DFT results

1. heavily doped SiGe (F-43m) with 1.56% substitution of Si by V ([V] = 3.7×10²⁰ cm⁻³), chemically ordered alloy, periodic neutral impurities, r2SCAN lattice of the undoped host, spin-orbit coupling neglected: TASK on r2SCAN geometries (remark: the same calculation in HSE06 missed its lab check) hole optical mass 0.359 m_e, ħω_p 1.19 eV